- Rb4Sr3UO8 [R-3m]: r2SCAN meta-GGA ab-plane hole mass 1.9 m_0, mh* (∥ c) 2.4 m_0
- LaCu3Se3 [P-31m]: r2SCAN meta-GGA ab-plane hole mass 0.53 m_0, mh* (∥ c) 1.1 m_0
- SrBiNpO6 [P-31c, trigonal]: r2SCAN meta-GGA ab-plane hole mass 3.4 m_0, mh* (∥ c) 9.4 m_0
- C18H30O24Zn3 [C2, monoclinic]: r²SCAN+rVV10 mh* (∥ c) 9.8 m_0, mh* (∥ b) 37 m_0
- LiCuF3 [Cc]: r2SCAN meta-GGA mh* (9° from c) 8.9 m_0, hole mass 9° off the bc-plane normal 17 m_0, mh* (∥ b) 20 m_0
- C13H13N3OS [P21, monoclinic]: r²SCAN+rVV10 mh* (∥ b) 15 m_0, effective mass of holes normal to the (100) plane 28 m_0
- Rb3Mg2SnBr9 [P-3m1]: r²SCAN+rVV10 ab-plane hole mass 1.1 m_0, mh* (∥ c) 11 m_0
- Rb2BaOsO4 [I-4]: r2SCAN meta-GGA ab-plane hole mass 16 m_0, mh* (∥ c) 18 m_0
- Eu2(C2O4)(HPO3)2·4H2O [P-1]: r2SCAN meta-GGA hole effective mass mh* at 8° to the [011] axis 5.3 m_0, hole effective mass mh* at 22° to the [101] axis 7.2 m_0, hole effective mass mh* at 8° to the [11−1] axis 17 m_0
- SrNi(CN)4·5H2O [C2/m, monoclinic]: r²SCAN+rVV10 mh* (∥ c) 0.91 m_0
- Li3SmY2S6 [C2/m, monoclinic]: r2SCAN meta-GGA out-of-plane hole effective mass (⊥ ab) 0.45 m_0, m*h,a 2.3 m_0, mh* (∥ b) 2.3 m_0
- KNa2CrBr6 [R3, rhombohedral]: r²SCAN+U+rVV10 ab-plane hole mass 12 m_0, mh* (∥ c) 8.2 m_0